Computed values

| Compound | Case | Theory | Remark | Solute binding energy relative to a substitutional site in bulk NiSi$_{2}$, negative if bound [eV] |
|---|---|---|---|---|
| Sb substituting for Si at the Σ5 (310)[001] symmetric tilt grain boundary in fluorite NiSi$_{2}$ | substituting on the most compressed Si site, one solute atom per 0.92 nm² | r2SCAN meta-GGA | not checked against measurements | 0.12 |